Calculations on cesium nitrate (#160) with DFT (PBEsol) yield a c33 of 10.41 GPa, a c44 of 4.90 GPa, a Poisson's ratio (Voigt–Reuss–Hill average) of 0.333, an isotropic aggregate V_P of 2.454 km s⁻¹, a transverse sound velocity v_t of the polycrystalline aggregate of 1.228 km s⁻¹ and a θ_D^el of 149.8 K.
With DFT (PBEsol), we obtain for CaTiCu2Ge (#119) a c33 of 133.2 GPa, a c44 of 46.62 GPa, an orientationally averaged unscreened plasma frequency of 2.552 eV, an intraband plasma energy for polarisation parallel to the basal plane of 2.996 eV, a ħω_p,c of 1.258 eV and a direction-averaged ρλ of 24.51 10⁻¹⁶ Ω m².
With DFT (PBEsol), we obtain for NbVCu2Ge4 (P4mm) a c33 of 235.9 GPa, a c44 of 92.73 GPa, a Poisson's ratio (Voigt–Reuss–Hill average) of 0.264, an isotropic aggregate V_P of 5.726 km s⁻¹, a transverse sound velocity v_t of the polycrystalline aggregate of 3.243 km s⁻¹ and a θ_D^el of 442.6 K.
Calculations on ordered AgGe0.5Sn0.5 (#123) with DFT (PBEsol) yield a c33 of 115.2 GPa, a c44 of 3.75 GPa, an orientationally averaged unscreened plasma frequency of 8.053 eV, an intraband plasma energy for polarisation parallel to the basal plane of 8.291 eV, a ħω_p,c of 7.554 eV and a direction-averaged ρλ of 9.356 10⁻¹⁶ Ω m².